Computed values

intermetallic Nb₂Al [I4/mmm], in the Nb₂In lattice / PBEsol / incompressibility 95 GPa